Computed values

PBE run on Ge2Sn [I-4m2, No. 119] finished: electronic DOS in a window of about ±0.2 eV centered on the Fermi energy = 0.076 states/eV per atom
PBE run on Bi2S2Sb2SeTe3, atomically thin sheet finished: electron affinity = 4.75 eV
PBE run on GeNiPt3Si3 [Pm, No. 6], at 16 GPa finished: atomic volume = 13.9 A^3/atom
PBE run on Fe3SnGe (iron tin germanide) [R3m, No. 160], -0.75% biaxial strain in the (0001) plane finished: out-of-plane strain ε⊥ for the (0001) orientation = 0.446 %